Task: estimate the r2SCAN result for tetragonal Ba2Au3Zn4Ga (space group No. 115).
Answer: interband ε2 (3 eV) 6.1 and interband ε2 (5 eV) 6.1

Task: estimate the r2SCAN result for trigonal Ba4Cr2TaS9 (space group No. 150).
Answer: electrons per atom (filled shells, Ba 5p) 6.0, band centre from the valence band top (filled shells, Ba 5p) -13.78 eV, electrons per atom (filled shells, Cr 3d) 4.8, band centre from the valence band top (filled shells, Cr 3d) -3.16 eV, electrons per atom (filled shells, Ta 5d) 3.7 and electrons per atom (filled shells, S 3p) 5.0

Q: What does r2SCAN give for orthorhombic Zr3RhS (space group No. 63)?
A: The states at the Fermi level per eV per atom of its element (Zr 4d) is 0.47, the states at the Fermi level per eV per atom of its element (Rh 4d) is 0.26 and the states at the Fermi level per eV per atom of its element (S 3p) is 0.043.

Q: What does r2SCAN give for Pd5InSi (space group P4/mmm)?
A: The plasma frequency is 5.34 eV, the rms Fermi velocity is 8.00 ×10⁵ m/s, the resistivity times mean free path is 14.4 ×10⁻¹⁶ Ω m², the lowest plasma frequency is 5.28 eV, the highest plasma frequency is 5.48 eV and the resistivity times mean free path along best axis is 12.8 ×10⁻¹⁶ Ω m².